First-principles data

With DFT-r2SCAN, we obtain for CeB (space group Cmcm, #63) a K0 of 45 GPa.